- monoclinic Sc2Ge2O7 [C2/c], constrained to the Al2Ge2O7 lattice: r2SCAN (remark: doubtful) hole effective mass m_h* harmonically averaged over directions 2.352 m_0
- rhombohedral LaBr3 [R-3]: LDA bulk modulus B 9 GPa
- trigonal Nb3Co2NiSi3 [P3m1]: optB88-vdW computed E_g 0.00 eV
- hexagonal TiPd7 [P-6m2]: PBEsol elastic tensor component C33 338.0 GPa, elastic tensor component C44 45.88 GPa, Poisson's ratio ν_H in the Hill approximation 0.366, longitudinal acoustic velocity (polycrystalline average) 5.013 km/s, v_t (polycrystal) 2.303 km/s, Debye temperature from elastic wave velocities 316.5 K